Computed values

AlSnTi$_{2}$ (space group P4/mmm, No. 123), Hf substitutional on Ti, on 1 of 16 sublattice sites
functional: r2SCAN meta-GGA
cell length a: 4.100 Å
c-axis length: 4.187 Å
average of the 12 shortest interatomic distances from the doping site: 2.954 Å
change in average atomic volume: 0.997 %